First-principles data

Crystal; Space group; System; Theory; Result
orthorhombic YSbSe3; Pnma; -; MPB, on r2SCAN with the gap of HSE06; min. pitch of two adjacent waveguides operating at 1310 nm 866 nm
BeCo2O4; Pnma; -; DFT-r2SCAN; calculated direct band gap 1.41 eV
tetragonal CdMg2As2; I4_1/acd; (112) face; DFT-r2SCAN; VBM depth below vacuum 4.42 eV
rhombohedral ReMo4Ta4Hf3; R3m; -; DFT-r2SCAN; "elastic shear modulus 80 GPa; Young's modulus 212 GPa"
tetragonal Al3La4O10; I4/mmm; -; DFT-r2SCAN; formation energy -3.54 eV/atom
cubic Rh3Fe2NaO8; P4_332; -; r2SCAN+U; bulk modulus K 195 GPa
monoclinic Pt2GeP2S; Pc; -; DFT-HSE06; mean atomic volume 16.1 Å³ per atom
NaMgH3; Pnma; -; HSE06+D3; net magnetization 0.00 Bohr magnetons per atom
hexagonal Ir2B; P6_3/mmc; (10-11) face; DFT-r2SCAN; work function φ 5.36 eV
tetragonal hafnium titanate (HfTiO4); I-4m2; gap: G0W0; G0W0 from r2SCAN; calculated smallest direct gap from G₀W₀, neglecting the electron–hole interaction 4.33 eV
W3B2C; Cmcm; -; r2SCAN+D4; net magnetization 0.00 Bohr magnetons per atom
monoclinic Sn4AlGaK2; P2_1; (101) face; DFT-r2SCAN; VBM depth below vacuum 3.31 eV